First-principles data

Sn5Si7 (P3m1, trigonal) by PBE -> cell length a 4.203 angstrom, c 20.80 angstrom, density 4.124 g/cc, nearest-neighbor distance averaged over all atoms 2.506 angstrom, smallest first-neighbour distance of tin 2.592 angstrom, longest Sn bond length in the first coordination shell 2.867 angstrom
GaB2AsSb2 (Imm2, orthorhombic) by TPSS -> calculated minimum vertical band gap 1.154 eV
titanium orthosilicate (TiSiO4) (P2, monoclinic), +1.5% isotropic strain within the (100) plane by MACE-MPA-0 (machine-learned potential) -> average volume per atom 17 A^3/atom
Mo2SSe3, 2D form, +1.5% equibiaxial in-plane strain by PBEsol -> E(ε) − E(0) 5.742 meV/atom, mean in-plane stress (σxx + σyy)/2 (negative in compression) 2.131 N/m